Computed values

PET-OMat-S (machine-learned potential) predicts that cubic Ag<sub>2</sub>O in Pn-3m, #224 (uniaxial [110] strain of +1.6%) has a wavenumber of the lowest-lying optical phonon at the Brillouin zone centre (negative if imaginary) of 38.97 cm^-1.